Simulation summary

When an extra Al atom in amorphous La2Hf2O7 (charge +3, mean over cells' lowest sites) is calculated with r2SCAN meta-GGA (remark: this method missed its lab check; a learned potential made the glass), the shortest interatomic distance from Al is 1.71 Å.